At the DFT (r2SCAN) level, tetragonal RuRh₃Sn₈ in P422 (remark: doubtful) shows an energy of mixing from RuSn2 and RhSn2 in the I4/mcm structure of -4.970 meV/atom.